Computed values

VNiO₃ [#63] / r2SCAN+U / density 3.82 g/cm³
IrNa₂C₂ [#164] / r²SCAN / density 4.59 g/cm³ / formation energy ΔEcp relative to the most competing phases 206 meV/atom / E_coh per atom 4.70 eV/atom / electronic DOS g(EF) 0.20 per eV per atom
NH₄SiBr₃ [#160] / r2SCAN+D4 / density 2.77 g/cm³ / formation energy ΔEcp relative to the most competing phases 137 meV/atom
Al₆Be₂Fe₄Gd [#71] / r²SCAN / density 5.17 g/cm³ / formation energy ΔEcp relative to the most competing phases 74 meV/atom / E_coh per atom 4.26 eV/atom / electronic DOS g(EF) 0.48 per eV per atom
cubic antiperovskite AlLa₃N / r²SCAN / density 5.73 g/cm³ / formation energy ΔEcp relative to the most competing phases -80 meV/atom / E_coh per atom 4.92 eV/atom / electronic DOS g(EF) 0.46 per eV per atom
MnLiO₂ [#141] / r2SCAN+U / density 4.38 g/cm³ / electronic DOS g(EF) 0.136 per eV per atom; vs measured: MnLiO2 (orthorhombic, Pmmn): density 4.2 g/cm³
KLa2Cu2As3 [R3m] / r²SCAN / density 5.57 g/cm³ / formation energy ΔEcp relative to the most competing phases 28 meV/atom / E_coh per atom 4.19 eV/atom / electronic DOS g(EF) 0.073 per eV per atom
Lu2Mn3Ru [P63/mmc] / r²SCAN / density 9.66 g/cm³ / E_coh per atom 4.37 eV/atom / electronic DOS g(EF) 0.945 per eV per atom
V₂Ta₂BaO₁₁ [#166] / r²SCAN / density 5.13 g/cm³ / formation energy ΔEcp relative to the most competing phases -21 meV/atom / E_coh per atom 6.65 eV/atom
AuLuO₂ [#166] / r²SCAN / density 10.74 g/cm³ / formation energy ΔEcp relative to the most competing phases 58 meV/atom / E_coh per atom 5.78 eV/atom
rhombohedral NbKO₃ / r2SCAN+rVV10 / density 4.65 g/cm³ / E_coh per atom 6.08 eV/atom; vs measured: NbKO3 (Amm2): density 4630 kg/m³, or 4.63 g/cm³ (single crystal)
Sc6RuPtGa [Immm] / r²SCAN / density 5.64 g/cm³ / E_coh per atom 4.98 eV/atom / electronic DOS g(EF) 1.01 per eV per atom